compound; space group; functional; remark; Curie Weiss temperature [K]
Ti4InBi; Cmmm; r2SCAN; The state that began with all its spins parallel has moments of quite other sizes, and lies 11 meV per spin above this order in r2SCAN, which is far more than in the model. So its spins don't follow the model, and none of these values can be relied on; 424